Simulation summary

According to r²SCAN, Y₂Pd₃AuGa₄ (space group P4̄m2, No. 115) has a computed energy band gap of 0.00 eV.
According to r²SCAN, CsKAgF6 (space group C2) has a magnetic moment per atom of 0.11 μB per atom.
According to HSE06, Ba₂SrSc₂O₆ (space group I4/mmm, No. 139) has a computed lowest direct bandgap of 4.03 eV and a computed Eg (with SOC) of 4.03 eV.
At the r²SCAN level, Y₄Pt₂In₅ (space group P2/m, No. 10) shows an Y 4d partial density of states at the Fermi level per eV per Y atom of 0.77, a Pt 5d partial density of states at the Fermi level per eV per Pt atom of 0.13, an In 5s partial density of states at the Fermi level per eV per In atom of 0.038 and an In 5p partial density of states at the Fermi level per eV per In atom of 0.40.
According to r²SCAN, NiRhCuSb (space group F-43m) has an ε1 at 633 nm of -1.5 and an Im(ε) at 633 nm of 8.2.
At the r2SCAN+rVV10 level, Tl2B2S5 (space group Cmcm) shows an E_f of -0.49 eV/atom.
At the r2SCAN+U level, Ba₂MnNbO₆ (space group C2/c, No. 15) shows a [101̄]-direction electron mass of 0.37 m_0, a b-axis electron effective mass of 5.6 m_0 and a [101]-direction electron mass of 5.8 m_0.
According to r²SCAN, Sc₆Ir₅Ge (space group Immm, No. 71) has a mean Bader atomic volume of scandium of 9.7 Å3, a mean Bader atomic volume of iridium of 24.7 Å3 and a mean Bader atomic volume of germanium of 21.4 Å3.
At the r2SCAN+rVV10 level, La₆BiAs₂Se₃ (space group C2/m, No. 12) shows a V/N of 29.9 A^3/atom.
According to r²SCAN, Mg₂BiN (space group R3̄m, No. 166) has a ⟨q_Bader⟩(Mg) of 1.66 e, a ⟨q_Bader⟩(Bi) of -0.83 e and a ⟨q_Bader⟩(N) of -2.50 e.
According to r²SCAN, Sr3Cu4As4 (space group P-3m1) has a wavelength of the reflectance dip of 740 nm and a reflectance at the dip of 23 %.
According to HSE06, MnCrSnO₆ (space group P4₂nm, No. 102) has a magnitude of the largest Mn magnetic moment within atomic spheres of 2.63 Bohr magnetons and a magnitude of the largest Cr magnetic moment within atomic spheres of 1.73 Bohr magnetons.
According to r2SCAN+rVV10, Rb₂Pb₂Te₃ (space group C2/c, No. 15) has an E_f of -0.80 eV/atom.
According to r²SCAN, Y₃Cu₂Ge₃ (space group Cmcm, No. 63) has a Ge 4p orbital occupancy per atom of 3.2 and a Ge 4p-band center vs. EF (occupied states) of -2.88 eV.
At the r²SCAN level, BaMgAu₂In (space group I4̄m2, No. 119) shows a bulk modulus B of 56 GPa.
At the r2SCAN+rVV10 shifted to the HSE06 gap level, C₁₁H₁₁NO₅Zn (space group P2₁, No. 4) shows a lowest photon energy with direct absorption coefficient α_dir ≥ 1 μm⁻¹ of 5.14 eV, a computed onset energy in excess of the band gap Eg of 0.07 eV, a lowest photon energy with direct absorption coefficient α_dir ≥ 10 μm⁻¹ of 5.22 eV, a linear absorption coefficient (direct transitions, 589 nm) of 0.00 per μm and an ideal solar cell efficiency for a 0.5 μm thick absorber with direct absorption only of 0.0 %.